Computed values

r2SCAN+rVV10 gives AgIO3 [Pbca] a mean Bader basin volume (Ag) of 17.8 Å³, a mean Bader basin volume (I) of 16.6 Å³ and a mean Bader basin volume (O) of 13.6 Å³. r2SCAN predicts that CoTmCsS3 [Cmcm] has a Neel temperature without 4f moments of 73 K, a mean field temperature without 4f moments of 168 K, a Curie Weiss temperature without 4f moments of -184 K, a magnon bandwidth of 34 meV and a fastest magnon speed of 20 km/s.